Bi2NiMn2O8 (C2/m) by r²SCAN+U+rVV10 => elastic shear modulus 43 GPa, Young's modulus 117 GPa
Ge8Te7Se (No. 160) by r²SCAN+rVV10 => elastic shear modulus 28 GPa, Young's modulus 66 GPa
molybdenum rhenium arsenide MoRe2As7 (No. 139) by r²SCAN+rVV10 => elastic shear modulus 120 GPa, Young's modulus 292 GPa
CsTa16C8P4Se8 (No. 156) by r²SCAN => elastic shear modulus 34 GPa, Young's modulus 85 GPa
tantalum silicide Ta3Si (No. 82) by r²SCAN => elastic shear modulus 92 GPa, Young's modulus 242 GPa
yttrium iridium oxide Y6IrO12 (No. 148) by r²SCAN => elastic shear modulus 72 GPa, Young's modulus 186 GPa
BaLaInHfO6 (Pc) by r²SCAN => elastic shear modulus 73 GPa, Young's modulus 189 GPa
Sc3In(AsO4)4 (P-4m2) by r²SCAN => elastic shear modulus 73 GPa, Young's modulus 190 GPa
indium aluminum oxide InAlO2 (No. 166) by r²SCAN => elastic shear modulus 102 GPa, Young's modulus 254 GPa
rubidium hafnium nitride RbHf2N3 (No. 164) by r²SCAN => elastic shear modulus 85 GPa, Young's modulus 212 GPa
Co2PdO4 (P-3m1) by r²SCAN => elastic shear modulus 46 GPa, Young's modulus 118 GPa
titanium vanadium oxide TiVO4 (No. 12) by r²SCAN+U+rVV10 => elastic shear modulus 62 GPa, Young's modulus 168 GPa
Sc-Ni-Pd compound Sc16Ni3Pd5 (No. 160) by r²SCAN => elastic shear modulus 26 GPa, Young's modulus 71 GPa
ruthenium tantalum oxide Ru4Ta5O18 (No. 136) by r²SCAN => elastic shear modulus 103 GPa, Young's modulus 274 GPa
Mn5Ir4B24 (P2/m) by r²SCAN => elastic shear modulus 179 GPa, Young's modulus 442 GPa
CsRbCa2HfNb2O10 (No. 26) by r²SCAN => elastic shear modulus 40 GPa, Young's modulus 101 GPa
Gd2LuMg2Si3O11N (I-4) by r²SCAN => elastic shear modulus 95 GPa, Young's modulus 239 GPa
manganese gallium germanide Mn5Ga3Ge2 (No. 63) by r²SCAN => elastic shear modulus 51 GPa, Young's modulus 120 GPa
Sr2Nb2O5N (No. 125) by r²SCAN => elastic shear modulus 103 GPa, Young's modulus 261 GPa
Os5As4S6 (No. 14) by r²SCAN => elastic shear modulus 123 GPa, Young's modulus 300 GPa
K2MgSiS4 (P4/nbm) by r²SCAN+rVV10 => elastic shear modulus 18 GPa, Young's modulus 45 GPa
platinum telluride PtTe6 (No. 148) by r²SCAN+rVV10 => elastic shear modulus 21 GPa, Young's modulus 56 GPa
Fe4Co5 (I4/mmm) by r²SCAN => elastic shear modulus 111 GPa, Young's modulus 281 GPa
terbium nickel phosphide TbNiP (No. 194) by r²SCAN => elastic shear modulus 67 GPa, Young's modulus 172 GPa